According to DFT-LDA, Ga2SnTe (I-42d) has an area-weighted mean surface energy from the Wulff construction of 0.595 J m⁻², a fractional area of the dominant set of symmetry-equivalent faces on the Wulff polyhedron of 43 %, a degree of flatness of the equilibrium particle shape of 1, an elongation of the equilibrium crystal shape of 1.02, a Wulff shape sphericity Ψ of 0.97 and a 5 nm particle formation energy of 0.028 eV/atom.
According to DFT (r2SCAN), the (010) surface plane of Ir7AgN16 (P1) has a surface energy σ of 1.1 J m⁻².
According to r2SCAN+rVV10, Cu2BaSe2 (Pnma) has a rigidity modulus of 33 GPa and an E of 85 GPa.
According to DFT (r2SCAN), CuAu-I ordered In0.5Ga0.5As has a computed band-gap energy of 0.3 eV. In experiments on In0.5Ga0.5As (alloy), the band gap is 0.8 eV (polycrystal, 100 K, direct, n = 5e16 to 2.5e18 cm-3, photoconductivity).
According to hybrid DFT (HSE06), Ag2BeSiO4 (Pca21) has a ΔHf of -1.8 eV/atom.
According to DFT (r2SCAN), RhLaH (Cmcm) has a D_calc of 8.10 g/cm^3, an energy relative to competing phases of 27 meV atom⁻¹, a cohesive energy per atom of 4.61 eV/atom and an electronic DOS g(EF) of 0.33 per eV per atom.
At the DFT (r2SCAN) level, the (11-22) surface plane of Fe3Zr2Si (P6_3/mmc) shows a work function Φ of 3.8 eV.
According to DFT (r2SCAN), the (100) surface plane of Co2Th5 (C2/c) (spin polarization neglected) has a work function Φ of 2.7 eV.
According to hybrid DFT (HSE06), InHoGe2O7 (C2) (remark: 4f moments left out) has a net magnetic moment μ of 0.0 μB/atom.
At the r2SCANh level, RbCuZrTe3 (Cmcm) shows a net magnetic moment μ of 0.0 μB/atom.
At the DFT (r2SCAN) level, KSrBi2O6 (I-42m) shows a volume of 15 Å3/atom.
According to DFT (r2SCAN), Sc5Pt6Cd (Immm) has a volume of 18 Å3/atom.
According to DFT (r2SCAN), TaTiC (P3m1) has a net magnetic moment μ of 0.2 μB/atom.
At the DFT (r2SCAN) level, the (110) surface of Ag5SiO4 (Pnnm) shows a surface energy σ of 0.6 J m⁻².
According to DFT (r2SCAN), AuFe8Se15 (P1) has a ΔHf of -0.2 eV/atom.
At the DFT (r2SCAN) level, hexagonal SnMn3 shows a rigidity modulus of 48 GPa and an E of 120 GPa.
At the DFT (r2SCAN) level, the (11-20) surface plane of ZrMgO3 (R-3) shows a semi-local DFT ionization potential (IP) of 7.64 eV and an electron affinity at the semilocal level of 2.54 eV.
At the r2SCAN+D4 level, alpha-GeS shows an elongation of the equilibrium crystal shape of 1.21, a degree of flatness of the equilibrium particle shape of 1.46, a fractional area of the dominant set of symmetry-equivalent faces on the Wulff polyhedron of 32 %, an area-weighted mean surface energy from the Wulff construction of 0.32 J m⁻², a 5 nm particle formation energy of -0.227 eV/atom and a Wulff shape sphericity Ψ of 0.88.
At the the study of doping limits (r2SCAN, against HSE06's band edges) level, ZrSr6O8 (Fm-3m) shows an n-type doping limit below the conduction band minimum of -0.06 eV and a p-type doping limit relative to the valence band maximum of 1.63 eV.
At the DFT (r2SCAN) level, the (110) surface plane of Al2CdAu7 (I4/mmm) shows a surface energy σ of 0.9 J m⁻².
At the DFT (r2SCAN) level, AlAg3Mg (P4/mmm) shows a volume of 17 Å3/atom.
According to DFT (r2SCAN), InBa2 (Pnma) has a volume of 45 Å3/atom.
At the r2SCAN+D4 level, the (0001) surface of Sb4Te3 (R-3m) shows a surface energy σ of 0.1 J m⁻².
According to DFT (r2SCAN), CuHf2N (P6_3/mmc) has a bulk modulus of 169 GPa.